Calculated properties

surface obtained by adding 4.7 HCl units per nm² to clean Ge(100) with p(2×2) dimer buckling, recoil ejection of H from the surface, PKA: H with 1 H–Ge bond to the surface, depth from topmost atom: 0.50 Å, direction: outward normal, cell: 1.28 nm², temperature: 0 K by r2SCAN molecular dynamics (remark: not checked against measurements) -> outward kinetic energy of the emitted hydrogen atom far from the surface, estimated for a recoil of 3.377 eV 0.08 eV, outward kinetic energy of the emitted hydrogen atom far from the surface, estimated for a recoil of 4.85 eV 1.58 eV